{"formula": "ScZn11Si", "sg": "C2/m", "xc": "r²SCAN", "ε_2 at 3 eV excluding the intraband (Drude) term": 23, "ε_2 at 5 eV excluding the intraband (Drude) term": 4.1}
{"formula": "CaAg4Au", "sg": "F-43m", "xc": "r²SCAN", "avg. Bader vol. (Ca) [Å³]": 13.8, "avg. Bader vol. (Ag) [Å³]": 19.4, "avg. Bader vol. (Au) [Å³]": 26.9}
{"formula": "EuYGe2O7", "sg": "C2", "xc": "r²SCAN", "electron occupation of the 5d subshell per europium atom": 1.1, "mean energy of the filled europium 5d states measured from the valence band edge [eV]": -2.64, "electron occupation of the 4f subshell per europium atom": 6.2, "mean energy of the filled europium 4f states measured from the valence band edge [eV]": -0.83, "electron occupation of the 4d subshell per yttrium atom": 1.1, "mean energy of the filled yttrium 4d states measured from the valence band edge [eV]": -2.66}
{"formula": "Ta3MnGa2C2", "sg": "P3m1", "xc": "r²SCAN", "L* value": 75, "CIELAB a*": 3, "b* value": 1, "C* value in CIELAB color space": 3}
{"formula": "Ba2NiIrIn4", "sg": "Amm2", "xc": "r²SCAN", "closest Ni–In contact distance [Å]": 2.71, "closest Ir–In contact distance [Å]": 2.79, "closest Ba–Ni contact distance [Å]": 3.13, "closest Ba–Ir contact distance [Å]": 3.15}
{"formula": "MgVP2O7", "sg": "C2", "xc": "r²SCAN+U shifted to the HSE06 gap", "n(589 nm) at 35° from the a axis": 1.68, "n (λ = 589 nm, E at 47° to c)": 1.69, "n_b(589 nm)": 1.70}
{"formula": "RbCe2S6", "sg": "Immm", "xc": "r²SCAN+rVV10", "barycentre of the filled part of the S 3p band referenced to the Fermi energy [eV]": -3.22}
{"formula": "Nb3WS6", "sg": "P6_322", "xc": "r²SCAN", "calculated energy gap [eV]": 0.00}
{"formula": "Sc3AsOS", "sg": "P2_1/m", "xc": "r²SCAN", "enthalpy of formation [eV/atom]": -2.23}
{"formula": "K2BaNpS4", "sg": "P2/m", "xc": "r²SCAN+rVV10", "magnetic moment [μB per atom]": 0.38}
{"formula": "GaUBr5", "sg": "C2/c", "xc": "r²SCAN+U", "N_v at 300 K [per cm³]": 3.5e+19, "separation of the two highest valence bands in the VBM spin channel [eV]": 0.12, "depth of the opposite-spin valence-band top below the VBM [eV]": 0.21}
{"formula": "Sr2Pt3GaSi4", "sg": "P-4m2", "xc": "r²SCAN", "average Bader charge of Sr [e]": 1.38, "average Bader charge of Pt [e]": -1.66, "average Bader charge of Ga [e]": 0.15, "average Bader charge of Si [e]": 0.52}
{"formula": "BaSrMgF6", "sg": "P-31c", "xc": "r²SCAN shifted to the HSE06 gap", "direct absorption edge (α = 1 μm⁻¹) [eV]": 8.81, "calculated absorption onset energy minus bandgap [eV]": 0.29, "direct absorption edge (α = 10 μm⁻¹) [eV]": 9.40, "absorption coefficient at 589 nm from direct transitions [per μm]": 0.00, "theoretical maximum power conversion efficiency of a 0.5 μm thick solar cell from direct absorption [%]": 0.0}
{"formula": "C11H8O4", "sg": "P-1", "xc": "r²SCAN+rVV10", "effective mass of conduction electrons along a direction inclined 10° to the reciprocal lattice vector a* [m₀]": 1.7, "electron effective mass at 14° from the normal to the ab plane [m₀]": 7.3, "m_e* at 9° from b [m₀]": 45}
{"formula": "Ti2RuZn", "sg": "P4/mmm", "xc": "r²SCAN", "mean interband ε″ (800–2500 nm)": 31}
{"formula": "Ba2Pd3As", "sg": "Pmm2", "xc": "r²SCAN", "ε_2 at 3 eV excluding the intraband (Drude) term": 9.0, "ε_2 at 5 eV excluding the intraband (Drude) term": 4.4}
{"formula": "Mg4MnPt5", "sg": "P4/mmm", "xc": "r²SCAN", "closest Mn–Pt contact distance [Å]": 2.71, "closest Mg–Pt contact distance [Å]": 2.73}
{"formula": "YbRuGe", "sg": "P4/nmm", "xc": "r²SCAN", "saturation magnetization [T]": 0.039, "degree of spin polarisation at the Fermi energy [%]": -66}
{"formula": "YCuGa", "sg": "P63/mmc", "xc": "r²SCAN", "absorption cross section per unit volume of a small sphere in water from 400 to 700 nm [μm²/μm³]": 28, "absorption cross section per unit volume of a small sphere in water from 700 to 1350 nm [μm²/μm³]": 6.5}
{"formula": "C8H22MnSi2", "sg": "P-1", "xc": "r²SCAN+rVV10", "compression modulus [GPa]": 12}
{"formula": "LiNiGeO4", "sg": "Imma", "xc": "r²SCAN+U", "width of the fully spin-polarized energy window below the VBM [eV]": 1.21, "E_CBM(opposite spin) − E_CBM [eV]": 1.56}
{"formula": "Nb2MoIr", "sg": "P4/mmm", "xc": "r²SCAN", "real part of the dielectric constant at a wavelength of 633 nm": -11, "imaginary part of the dielectric constant at a wavelength of 633 nm": 37}
{"formula": "Ag3Ni2RhO6", "sg": "C2/m", "xc": "r²SCAN+U", "volume [Å³/atom]": 12.1}
{"formula": "FeNi2Ir3", "sg": "C2/m", "case": "193Ir Mössbauer spectrum", "xc": "r²SCAN", "⟨δ⟩ relative to Ir metal [mm/s]": 0.67}
{"formula": "SrTiRhP2", "sg": "I-4m2", "xc": "r²SCAN", "average Bader charge of Sr [e]": 1.46, "average Bader charge of Ti [e]": 1.49, "average Bader charge of Rh [e]": -0.53, "average Bader charge of P [e]": -1.21}
{"formula": "Ra5SrSe6", "sg": "C2/m", "xc": "r²SCAN+rVV10", "avg. Bader vol. (Ra) [Å³]": 33.0, "avg. Bader vol. (Sr) [Å³]": 21.2, "avg. Bader vol. (Se) [Å³]": 44.7}
{"formula": "SrLaAgGe", "sg": "F-43m", "xc": "r²SCAN", "ε_2 at 0.5 eV excluding the intraband (Drude) term": 48, "ε_2 at 0.75 eV excluding the intraband (Drude) term": 22, "ε_2 at 1 eV excluding the intraband (Drude) term": 14, "ε_2 at 1.25 eV excluding the intraband (Drude) term": 13, "ε_2 at 1.5 eV excluding the intraband (Drude) term": 25, "ε_2 at 2 eV excluding the intraband (Drude) term": 20}
{"formula": "Na4RaSb2", "sg": "R-3m", "xc": "r²SCAN+rVV10", "distance to the convex hull [meV/atom]": 4, "cohesive energy (E_coh) [eV/atom]": 2.42, "density [g/cm³]": 4.15, "DFT+SOC formation energy [eV/atom]": -0.737}
{"formula": "Ti6Ir5Ga", "sg": "C2/m", "xc": "r²SCAN", "C11 [GPa]": 344, "C12 [GPa]": 137, "C13 [GPa]": 159, "C22 [GPa]": 356, "C23 [GPa]": 154, "C33 [GPa]": 350}
{"formula": "Ce2HTe2F", "sg": "P-6m2", "xc": "r²SCAN shifted to the HSE06 gap", "refractive index perpendicular to the c axis at 589 nm": 2.72, "n_c(589 nm)": 2.89}
{"formula": "Y3Ag3TiS8", "sg": "R-3m", "xc": "r²SCAN", "volume [Å³/atom]": 22.2}
{"formula": "HfNi6Ge4", "sg": "P-6m2", "xc": "r²SCAN", "closest Ni–Ge contact distance [Å]": 2.28, "closest Hf–Ge contact distance [Å]": 2.85}